Simulation summary

With r2SCAN+rVV10, we obtain for In2Mg2Se4S in P-3m1, no. 164 an electrons per atom (filled shells, In 5s) of 1.0, a band centre from the valence band top (filled shells, In 5s) of -6.28 eV, an electrons per atom (filled shells, In 5p) of 1.6, an electrons per atom (filled shells, Se 4p) of 4.8, a band centre from the valence band top (filled shells, Se 4p) of -2.28 eV and an electrons per atom (filled shells, S 3p) of 5.4.
Calculations on ZnNiHf4 in P4/mcc, no. 124 with r2SCAN yield a mean Bader basin volume (Hf) of 18.6 Å³, a mean Bader basin volume (Ni) of 17.8 Å³ and a mean Bader basin volume (Zn) of 19.2 Å³.
Calculations on Ga3In2Ba3 in P6_3/mmc, no. 194 with r2SCAN yield an absorption of a small sphere in water (400 to 700 nm) of 14 μm²/μm³ and an absorption of a small sphere in water (700 to 1350 nm) of 4.6 μm²/μm³.
With r2SCAN, we obtain for Hf3Ni2Ru in P4/mmm a volume of 16.2 Å³ per atom.
With r2SCAN, we obtain for RhCoZrMg in F-43m, no. 216 a mean Bader basin volume (Mg) of 5.3 Å³, a mean Bader basin volume (Zr) of 13.7 Å³, a mean Bader basin volume (Co) of 18.6 Å³ and a mean Bader basin volume (Rh) of 25.1 Å³.
Calculations on Ce2VO2Se2 in C2/m with r2SCAN shifted to the HSE06 gap yield a calculated onset above band gap of 0.16 eV, an onset of direct absorption at 10 per μm of 2.29 eV, a direct absorption at 589 nm of 0.00 per μm and an efficiency of an ideal solar cell 0.5 μm thick by direct absorption of 18.0 %.
Calculations on AgMgSc in Pnma, no. 62 with r2SCAN yield an interband ε2 (3 eV) of 6.4 and an interband ε2 (5 eV) of 6.5.
With r2SCAN, we obtain for Sr2AuGe2 in C2/m a mean Bader basin volume (Sr) of 20.3 Å³, a mean Bader basin volume (Au) of 30.7 Å³ and a mean Bader basin volume (Ge) of 30.9 Å³.